Computed values

| Crystal | Space group | Case | Theory | Remark | Result |
|---|---|---|---|---|---|
| Hf2Ti2VN5 | I4/mmm | at 16 GPa | PW91 | - | density of states within about 0.2 eV of the Fermi level 0.447 states/eV per atom |
| GeGa2Te4 | R-3m | - | DFT-PBE | - | density of states within about 0.2 eV of the Fermi level 0.398 states/eV per atom |
| TiGe | Fm-3m | on the lattice of ZrGe | DFT-PBE | - | density of states within about 0.2 eV of the Fermi level 0.381 states/eV per atom; mean Fermi velocity 3.213 10⁵ m/s |
| NiAs-type SnCu | P63/mmc | - | AM05 | - | density of states within about 0.2 eV of the Fermi level 0.333 states/eV per atom; mean Fermi velocity 11.04 10⁵ m/s |
| BaSrNb2O6 | P4/mmm | at 5 GPa | DFT-r2SCAN | - | density of states within about 0.2 eV of the Fermi level 0.249 states/eV per atom |
| In2HfMnSi2 | P-3m1 | - | DFT-PBE | - | density of states within about 0.2 eV of the Fermi level 0.662 states/eV per atom; spin polarisation near the Fermi level -30.77 %; largest spin moment on one atom 3.379 μB |
| AuCu3-type LaBi3 | - | - | r2SCAN+D3(BJ) | - | density of states within about 0.2 eV of the Fermi level 0.518 states/eV per atom |
| CoCuGa6 | P-6m2 | - | DFT (LDA) | doubtful | density of states within about 0.2 eV of the Fermi level 0.425 states/eV per atom |
| Zr2NCl | P-6m2 | - | MS2 | - | density of states within about 0.2 eV of the Fermi level 0.365 states/eV per atom; mean Fermi velocity 4.141 10⁵ m/s |
| TiTaNb2N4 | P3m1 | +1.5% biaxial strain in the (0001) plane | r2SCAN+D3(BJ) | - | density of states within about 0.2 eV of the Fermi level 0.288 states/eV per atom; energy relative to the unstrained cell 10.73 meV/atom; mean in-plane stress, positive in tension 10.80 GPa |
| VN | P63mc | - | DFT-PBE | - | density of states within about 0.2 eV of the Fermi level 0.505 states/eV per atom; mean Fermi velocity 2.232 10⁵ m/s; energy relative to the WC type structure 353.8 meV/atom |
| Ti2TaPd3Ge3 | Amm2 | - | DFT (LDA) | - | density of states within about 0.2 eV of the Fermi level 0.507 states/eV per atom |
| WNb3 | Pmma | on the lattice of WMo3 | DFT-PBE | - | density of states within about 0.2 eV of the Fermi level 0.901 states/eV per atom |
| Cd4ZnO5 | R-3m | +1.6% biaxial strain in the (0001) plane | DFT-PBEsol | doubtful | density of states within about 0.2 eV of the Fermi level 0.034 states/eV per atom |
| NaTiNBr | R3m | +3% biaxial strain in the (0001) plane, other dimensions held | optB86b-vdW | doubtful | density of states within about 0.2 eV of the Fermi level 0.337 states/eV per atom; spin polarisation near the Fermi level 92.91 % |
| MgAuGa | P-62m | - | DFT-PBEsol | doubtful | density of states within about 0.2 eV of the Fermi level 0.271 states/eV per atom |
| Li5InP | P4/mmm | on the lattice of Pd5InP | DFT-r2SCAN | - | density of states within about 0.2 eV of the Fermi level 0.466 states/eV per atom |
| zinc blende ruthenium mononitride | - | - | WC | - | density of states within about 0.2 eV of the Fermi level 0.615 states/eV per atom; mean Fermi velocity 4.531 10⁵ m/s |
| SiSn | Pm-3m | - | DFT-PBE | doubtful | density of states within about 0.2 eV of the Fermi level 0.524 states/eV per atom |
| NbS (niobium(II) sulfide) | P-6m2 | - | rSCAN | - | density of states within about 0.2 eV of the Fermi level 0.610 states/eV per atom; mean Fermi velocity 5.797 10⁵ m/s |
| HfZr2CN2 | I4mm | - | DFT-PBE | - | density of states within about 0.2 eV of the Fermi level 0.264 states/eV per atom |
| TiReS2Se2 | P3m1 | on the lattice of SnReS2Se2 | rev-vdW-DF2 | - | density of states within about 0.2 eV of the Fermi level 0.715 states/eV per atom; spin polarisation near the Fermi level 18.93 %; largest spin moment on one atom 0.123 μB |
| GaSb | Immm | - | PW91 | - | density of states within about 0.2 eV of the Fermi level 0.388 states/eV per atom; mean Fermi velocity 12.13 10⁵ m/s |
| SnSe (tin(II) selenide) | P63/mmc | - | rev-vdW-DF2 | - | density of states within about 0.2 eV of the Fermi level 0.175 states/eV per atom; mean Fermi velocity 6.081 10⁵ m/s; energy relative to the Pnma structure 64.49 meV/atom |
| AlBNP | P3m1 | - | rev-vdW-DF2 | - | density of states within about 0.2 eV of the Fermi level 0.127 states/eV per atom |
| Ag3Cu2NiSn2 | R3m | - | DFT-r2SCAN | - | density of states within about 0.2 eV of the Fermi level 0.347 states/eV per atom |
| NbVC | P3m1 | - | WC | - | density of states within about 0.2 eV of the Fermi level 0.589 states/eV per atom |
| Ti4Si3Ge | P2/m | at 10 GPa | LAK | - | density of states within about 0.2 eV of the Fermi level 0.500 states/eV per atom |
| SnCdS2 | P4mm | at 0.5 GPa | DFT (LDA) | doubtful | density of states within about 0.2 eV of the Fermi level 0.246 states/eV per atom |
| Sn3SiGe4 | P3m1 | +1.5% biaxial strain in the (0001) plane | PBE+D3+SOC | - | density of states within about 0.2 eV of the Fermi level 0.083 states/eV per atom |
| Pt5InPb | P4/mmm | - | DFT-PBE | - | density of states within about 0.2 eV of the Fermi level 0.461 states/eV per atom; shear modulus (Hill average) 49.25 GPa; Young's modulus (Hill average) 133.3 GPa; elastic constant C11 197.3 GPa; elastic constant C12 138.1 GPa; elastic constant C13 122.0 GPa |
| Co2HfSi2 | I4/mmm | - | DFT-PBE | - | density of states within about 0.2 eV of the Fermi level 0.525 states/eV per atom |